crystal	functional	energy of the broken-symmetry singlet relative to the triplet [kJ/mol]
gaseous TiI2	ωB97M(2)//PBE0-D3(BJ)	39.2
gaseous MoHCl3	r2SCAN-D4//PBE0-D3(BJ)	38.0